Computed values

According to GGA-PBEsol, a (100)-oriented surface of Ni4ZnO5 (nickel zinc oxide) (#12) (t_film = 4.3 Å) (remark: not the ground state) has a spin polarisation near the Fermi level of -24.77 %.